DFT results

1. hydroxylated α-cristobalite SiO₂(101) (single silanols, 4.9 OH/nm²), reaction O-AlEt2* + N2H4 → O-AlEt(NHNH2)* + C2H6 (co-reactant's ligand exchange; following O-H* + AlEt3 → O-AlEt2* + C2H6; the grafted Al is bonded to one O and one OH of the surface), simulation box cross-sectional area: 1.63 nm2: transition-state theory on r²SCAN+rVV10 (remark: this method missed its lab check on barriers) common logarithm of the rate coefficient in s⁻¹ for reaction from the adsorbed state at T = 100 °C 3.9, common logarithm of the rate coefficient in s⁻¹ for reaction from the adsorbed state at T = 200 °C 5.7, common logarithm of the rate coefficient in s⁻¹ for reaction from the adsorbed state at T = 300 °C 6.9, common logarithm of the rate coefficient in s⁻¹ for reaction from the adsorbed state at T = 400 °C 7.7